[RPBE] hexagonal Pd3Pt3Sn2Si (space group No. 189), (10-10)-oriented surface (remark: on (10−10), nearest to Pd and Sn): barrier to splitting gaseous CO2 in RPBE = 1.93 eV, transition-state energy for splitting CO2 in RPBE = 1.93 eV, energy of CO2's fragments side by side in RPBE = 1.05 eV
[RPBE] orthorhombic V3Rh2B4 (space group No. 71), (010)-oriented surface (remark: on (010), next to Rh): barrier to splitting gaseous CO2 in RPBE = 0.69 eV, transition-state energy for splitting CO2 in RPBE = 0.69 eV, energy of CO2's fragments side by side in RPBE = 0.06 eV
[RPBE] LiNi4Zn4GaGe2 (space group Imma), (001) surface (remark: on the Zn side of (001), C next to Li and Ni, O to Li and Zn): barrier to splitting gaseous CO2 in RPBE = 0.67 eV, transition-state energy for splitting CO2 in RPBE = 0.67 eV
[RPBE] ScPt5Si (space group P4/mmm), (001) surface (remark: on (001), nearest to Pt and Si): barrier to splitting gaseous CO2 in RPBE = 0.68 eV, transition-state energy for splitting CO2 in RPBE = 0.68 eV, energy of CO2's fragments side by side in RPBE = 0.16 eV
[RPBE] rhombohedral Ba2Cu3Ag14 (space group No. 166), (10-11)-oriented surface (remark: on (10−11), C next to Cu, O to Ag and Ba): barrier to splitting gaseous CO2 in RPBE = 0.85 eV, barrier to splitting adsorbed CO2 in RPBE = 1.07 eV, transition-state energy for splitting CO2 in RPBE = 0.85 eV, energy of CO2's fragments side by side in RPBE = 0.77 eV
[RPBE] tetragonal LaNiIrAs2 (space group No. 129), (112)-oriented surface (remark: on (112), C next to Ir and La, O to La and Ni): barrier to splitting gaseous CO2 in RPBE = 0.52 eV, barrier to splitting adsorbed CO2 in RPBE = 1.26 eV, transition-state energy for splitting CO2 in RPBE = 0.52 eV
[RPBE] rhombohedral Li2Pd2In (space group No. 166), (0001)-oriented surface (remark: on (0001), next to Li and Pd): barrier to splitting gaseous CO2 in RPBE = 0.42 eV, barrier to splitting adsorbed CO2 in RPBE = 1.30 eV, transition-state energy for splitting CO2 in RPBE = 0.42 eV
[RPBE] tetragonal Pd5AlSi (space group No. 123), (001)-oriented surface (remark: on the PdAl side of (001), nearest to Al and Pd): barrier to splitting gaseous CO2 in RPBE = 0.88 eV, transition-state energy for splitting CO2 in RPBE = 0.88 eV, energy of CO2's fragments side by side in RPBE = 0.47 eV
[RPBE] monoclinic NiPd7In2Al2 (space group No. 6), (210)-oriented surface (remark: on the Pd3Al2 side of (210), C nearest to Pd, O to Al): barrier to splitting gaseous CO2 in RPBE = 0.51 eV
[RPBE] hexagonal Pd6AlSnSi (space group No. 174), (11-21)-oriented surface (remark: on the PdSi side of (11−21), nearest to Pd and Si): barrier to splitting gaseous CO2 in RPBE = 0.93 eV, transition-state energy for splitting CO2 in RPBE = 0.92 eV, energy of CO2's fragments side by side in RPBE = 0.15 eV
[RPBE] trigonal Mg2Ag7Ga3 (space group No. 164), (11-20)-oriented surface (remark: on (11−20), nearest to Ag and Ga): barrier to splitting gaseous CO2 in RPBE = 1.27 eV, transition-state energy for splitting CO2 in RPBE = 1.27 eV, energy of CO2's fragments side by side in RPBE = 0.90 eV
[RPBE] orthorhombic Er2Pt9Ga3 (space group No. 63), (110)-oriented surface (remark: on (110), nearest to Ga and Pt): barrier to splitting gaseous CO2 in RPBE = 0.78 eV, barrier to splitting adsorbed CO2 in RPBE = 1.08 eV, transition-state energy for splitting CO2 in RPBE = 0.78 eV, energy of CO2's fragments side by side in RPBE = 0.12 eV